formula, case, functional, remark, "transition-state energy relative to an isolated neutral dangling bond, gas-phase H₂ and a hole at the valence-band maximum of GaN [eV]"
"dangling bond on an N atom bonded to three Ga, near the Al₂O₃–GaN(0001) interface", "1.1 Å into the GaN from interface 2, the N face, (000-1), of GaN against Al2O3, total charge +1, reaction: among the atoms of N-H + H on an anion, a step that breaks N-H, Al-O, Al-O, Al-O and O-H and forms N-H, Al-O, O-Al, Al-O and O-H", HSE06 hybrid DFT, one path at one site in one model; a more direct path may be much lower; not checked against measurements, -2.55